First-principles data

We ran r2SCAN shifted to the HSE06 gap on Na5PuO6 (C2/m) and found that its refractive index in the long-wavelength limit is 1.94, its optical dielectric constant is 3.77, its n at 589 nm is 2.03, its birefringence in the long-wavelength limit is 0.009, its birefringence Δn at 589 nm is 0.013 and its Abbe number is 13.